crystal; symmetry; system; theory; calculated band-gap energy [eV]
orthorhombic Cs2MgPb; Cmcm; -; B3LYP; 0.84
tetragonal Ba5Bi2OTe; P4/mmm; -; MN12-SX; 1.00
C6H3F5O3Se; P-1; at 1.5 GPa; LDA; 3.17
trigonal W2SSe2Te; P3m1; +1.6% isotropic strain within the (0001) plane; HSE06+D3; 0.78